## Mn$_3$PtN (manganese platinum nitride) (P$\bar{4}$m2)
mBEEF results
net moment: 0.00 μB per atom

## KMnBiCl$_6$ (potassium manganese bismuth chloride) (P312), (0001)-layered antiferromagnetic order
DFT (PBEsol) results
net moment: 0.00 μB per atom